otherwise H-passivated 3C-SiC(001)-2×1, reaction C2H4(g) → C2H4* (addition to dangling bonds; one C atom bonds to each site) at the two atoms of one dimer (bare Si and bare Si), lateral cell area of 1.52 nm²
functional: r²SCAN+rVV10
remark: not checked against measurements
reaction energy from separated reactants to product: -2.89 eV

hydroxylated monoclinic ZrO2(-111) with 2.3 terminal OH, 2.3 bridging OH and 2.3 H2O per nm², etch step *Zr + *OH + HI(g) → *Zr-I + H2O(g) (HI turning OH into H2O), 1.33 nm² slab model
functional: r²SCAN+rVV10
remark: not checked against measurements
reaction energy ΔE_r (free reactants → free products): -0.52 eV
relative energy of the adsorbed product state (separated reactants = 0): -1.71 eV
desorption energy E_des of the volatile product: 1.19 eV

the reaction Al(CH3)2(Cp)* → Al(CH3)(Cp)* + CH3* on Al-terminated NiAl(100)
functional: r²SCAN+rVV10//rev-vdW-DF2
remark: this method puts whole depositions too far uphill; an adsorbate's ring lies on the surface, and has nearly left its metal
ΔE of reaction with adsorbates at infinite separation: -0.21 eV

amorphous Hf2Si2O5N2, reaction Hf-N + HCl → Hf-Cl + H-N of one molecule with one Hf-N bond, mean over 3 typical bonds
functional: PBE0-D3(BJ) on r²SCAN+rVV10 geometries
remark: the same calculation in r2SCAN+rVV10 missed its lab check on reaction energies; a learned potential made the glass; the search is unsure in glasses with a metal; many such bonds gave no path; at some sites the attacked bond doesn't fully break; at some sites it includes a lasting rearrangement of the glass
overall reaction energy from the free gas molecule and guest-free glass to the product (negative if downhill): 0.45 eV

CH3CH(CH3)OH* → CH3CH(CH2)OH* + H* on Pt(111)
functional: RPBE//rev-vdW-DF2
remark: not checked against measurements
ΔE of reaction with adsorbates at infinite separation: 0.20 eV

CH3OH* → CH2OH* + H* on Ru(0001) precovered with 5.9 CH3/nm², lateral cell area: 1.02 nm²
functional: RPBE//rev-vdW-DF2
remark: not checked against measurements
ΔE of reaction with adsorbates at infinite separation: -0.03 eV

the reaction Cu(hfac)(vtms)* → Cu(CF3C(O)CC(CF3)O)(vtms)* + H* on Al/Cu-terminated η2-CuAl(001) (axes b < c < a), hfac: hexafluoroacetylacetonate, vtms: vinyltrimethylsilane, SiC5H12
functional: optB88-vdW//rev-vdW-DF2
remark: this method puts whole depositions too far uphill
ΔE of reaction with adsorbates at infinite separation: 1.07 eV

the reaction HCOOH* → CHOH* + O* on Rh(211) precovered with 1.7 (MeCp) per nm², 1.78 nm² cell
functional: rev-vdW-DF2
remark: not checked against measurements; the layer has a lower arrangement that the search missed
ΔE of reaction with adsorbates at infinite separation: -0.22 eV